DFT results

Q: What does MACE-MPA-0 (machine-learned potential) give for orthorhombic AuGaH₄ in Cmmm (remark: doubtful: it includes the strain energy of another functional's geometry)?
A: The formation energy is 0.22 eV per atom.

Task: estimate the LAK result for baddeleyite-type TiO2 in P21/c (remark: doubtful: it includes the strain energy of another functional's geometry).
Answer: formation energy -3.37 eV per atom
As measured, TiO2 (phase not stated) has a formation enthalpy of -218 kcal/mol (291 K, crystalline).

Q: What does r²SCAN give for tetragonal SbVO₄ in I-4m2 (remark: not the ground state; doubtful: it includes the strain energy of another functional's geometry)?
A: The formation energy is -1.95 eV per atom.

Q: What does PBE+U give for hexagonal GdRuCo₃B in P6/mmm?
A: The formation energy is -0.23 eV per atom.

Q: What does LDA give for HfTaC2 in R-3m (remark: doubtful: it includes the strain energy of another functional's geometry)?
A: The formation energy is -0.88 eV per atom.

Task: estimate the PET-MAD-S 1.6 (machine-learned potential) result for AlBNP in Amm2 (remark: doubtful: it includes the strain energy of another functional's geometry).
Answer: formation energy -0.22 eV per atom

Task: estimate the PBEsol result for monoclinic GeSSe in Pc.
Answer: formation energy -0.28 eV per atom

Q: What does MACE-MPA-0 (machine-learned potential) give for cubic Y₃GaN₄ in Pm-3m?
A: The formation energy is -1.17 eV per atom.

Q: What does r²SCAN give for monoclinic Cu₂ScAlO₄ in C2/m (remark: doubtful: it includes the strain energy of another functional's geometry)?
A: The formation energy is -2.42 eV per atom.

Task: estimate the MS2 result for L11 PtAg in R-3m (remark: doubtful: it includes the strain energy of another functional's geometry).
Answer: formation energy -0.01 eV per atom

Q: What does PET-OMat-S (machine-learned potential) give for Ni6Li6Zn2SnGe in Fmm2?
A: The formation energy is -0.19 eV per atom.

Task: estimate the r²SCAN result for tetragonal WNbSi₄ in I4₁/amd.
Answer: formation energy -0.37 eV per atom

Q: What does PBEsol give for trigonal Co₂Ni in P-3m1?
A: The formation energy is 0.00 eV per atom.

Q: What does PET-OMat-S (machine-learned potential) give for trigonal SnGe₆C in P3m1?
A: The formation energy is 0.26 eV per atom.

Q: What does optB88-vdW give for hexagonal Nb₅N₆ in P6₃/mcm (remark: doubtful: it includes the strain energy of another functional's geometry)?
A: The formation energy is -1.31 eV per atom.

Q: What does LAK give for monoclinic lanthanum yttrium oxide in Cm (remark: doubtful: it includes the strain energy of another functional's geometry)?
A: The formation energy is -3.82 eV per atom.

Task: estimate the PBEsol result for tetragonal CuIr in P4/mmm.
Answer: formation energy 0.28 eV per atom

Task: estimate the SevenNet-l3i5 (machine-learned potential) result for InCuSe in Cmme.
Answer: formation energy 0.01 eV per atom

Q: What does LDA give for hexagonal CaCuGeSe₃ in P-6 (remark: doubtful: it includes the strain energy of another functional's geometry)?
A: The formation energy is -0.49 eV per atom.

Task: estimate the PBE+D3 result for trigonal In₄Ga₄S₃Se₅ in P3m1 (remark: doubtful: it includes the strain energy of another functional's geometry).
Answer: formation energy -0.58 eV per atom

Task: estimate the PET-OMat-S (machine-learned potential) result for Nd2CuS4 in I4/mmm.
Answer: formation energy -1.40 eV per atom

Task: estimate the PET-MAD-S 1.6 (machine-learned potential) result for hexagonal HfZr₅N₆ in P-6m2.
Answer: formation energy -1.97 eV per atom

Task: estimate the optB88-vdW result for hexagonal Mn₂RhCoGe₂ in P-6m2 (remark: doubtful: it includes the strain energy of another functional's geometry).
Answer: formation energy -0.12 eV per atom

Task: estimate the PBE result for monoclinic zirconium silicate in C2.
Answer: formation energy -3.02 eV per atom
In experiments on ZrSiO4 (phase not stated), the formation enthalpy is -2023.8 kJ/mol (298 K).